Ca2MgIr2 (Immm, no. 71), nonmagnetic calculation
functional: r2SCAN
density: 7.59 g/cm³
cohesive energy: 4.45 eV/atom
density of states at the Fermi level: 0.841 per eV per atom

D022 titanium trialuminide
functional: r2SCAN+rVV10
density: 3.43 g/cm³
decomposition energy ΔE_d (compound minus competing phases): 10 meV atom⁻¹
cohesive energy: 4.47 eV/atom
density of states at the Fermi level: 0.39 per eV per atom
experimental value: density 3.4 g/cm³

Na7Lu8AgS16 (R-3m, no. 166)
functional: HSE06
density: 5.21 g/cm³
decomposition energy ΔE_d (compound minus competing phases): 5 meV atom⁻¹

Ti3SnB (Pm-3m, no. 221)
functional: r2SCAN+rVV10
density: 5.73 g/cm³
decomposition energy ΔE_d (compound minus competing phases): 65 meV atom⁻¹
cohesive energy: 5.45 eV/atom
density of states at the Fermi level: 0.63 per eV per atom

LaSiBr (P-3m1, no. 164)
functional: r2SCAN+D4
density: 4.90 g/cm³
density of states at the Fermi level: 0.28 per eV per atom

LaRhGe2 (Cmcm, no. 63)
functional: r2SCAN+rVV10
density: 7.86 g/cm³
decomposition energy ΔE_d (compound minus competing phases): -11 meV atom⁻¹
cohesive energy: 5.49 eV/atom
density of states at the Fermi level: 0.44 per eV per atom

Cu26Pb (Fm-3m)
functional: PBEsol
density: 9.67 g/cm³
density of states at the Fermi level: 0.22 per eV per atom

Ca15NiS16 (I4/mmm, no. 139), nonmagnetic calculation
functional: r2SCAN
density: 2.69 g/cm³
cohesive energy: 4.85 eV/atom
density of states at the Fermi level: 0.394 per eV per atom